First-principles data

Q: What does rev-vdW-DF2 give for an ordered monolayer of the phosphonic acid C7H9O3P (R-PO(OH)2 → RPO3H* + ½ H2, R = benzyl) on bare Ta(110) (3.72 molecules per nm², 2 per cell)?
A: The mean number of bonds to the surface is 3 per molecule and the mean bond length from the molecule's O to the surface's Ta is 2.25 Å.

Q: What does rev-vdW-DF2 give for an ordered monolayer of the phosphonic acid C12H11O3P (R-PO(OH)2 → RPO3H* + H*, R = biphenyl-4-yl, H* on a surface anion) on bare GaN(10-10) (2.43 molecules per nm², 2 per cell) (remark: protons moved, so the layer isn't quite the equation's product)?
A: The mean number of bonds to the surface is 2 per molecule and the mean bond length from the molecule's O to the surface's Ga is 1.85 Å.

Task: estimate the rev-vdW-DF2 result for an ordered monolayer of the sulfonic acid C6H6O3S (R-SO3H → RSO3* + H*, R = phenyl, H* on a surface anion) on bare tetragonal SrTiO3(001), SrO-ended (coverage 3.3 molecules nm⁻², 1 per surface cell).
Answer: mean number of bonds to the surface 5 per molecule and mean bond length from the molecule's O to the surface's Sr 2.82 Å